Ta5Ge3 [No. 193], fixed Ta5Si3 cell
functional: DFT-PBEsol
computed band gap: 0.0 eV
experiment: unstrained Ta5Ge3 (α, I4/mcm): band gap = 0 eV (metallic, no gap)

SnHfO4 [No. 13]
functional: DFT-PBEsol
computed band gap: 3.4 eV

RhRu [No. 166], (11-20) plane strained biaxially by -1.5%
functional: DFT-PBEsol
computed band gap: 0.0 eV

SI [No. 41], fixed SBr cell
functional: HSE06@PBE
computed band gap: 1.5 eV

ZrHf2TiS8 [C222], +1% uniaxial strain along [001]
functional: DFT (LDA)
computed band gap: 0.0 eV

zirconium disulphide, two-dimensional crystal, strained -1% along both in-plane axes
functional: HSE06@PBE
computed band gap: 2.1 eV

Nb2W3 [No. 12]
functional: DFT-PBE
computed band gap: 0.0 eV

AlBN2 [No. 156], (0001) plane strained biaxially by +4.5%
functional: HSE06@PBE
computed band gap: 5.6 eV

LiCsO [No. 194]
functional: DFT-PBEsol
computed band gap: 1.7 eV

N-melilite (Y2Si3N4O3)
functional: PBE0
computed band gap: 4.8 eV

GaIn3N4 [No. 6], shear strain of +2.4% between the [010] and [100] directions
functional: PBEsol0
computed band gap: 1.7 eV

Sn3TeSe5 [No. 157]
functional: DFT-HSE06
computed band gap: 0.9 eV